Computed values

CsCdI2Br [Fmmm]
functional: r2SCAN meta-GGA
remark: doubtful: it includes the strain energy of another functional's geometry
relative energy E_rel (reference: Pmmm ordering): 18.77 meV per atom

Sc3GaN4 [Fmmm]
functional: r2SCAN meta-GGA
relative energy E_rel (reference: Pmmm ordering): 5.749 meV per atom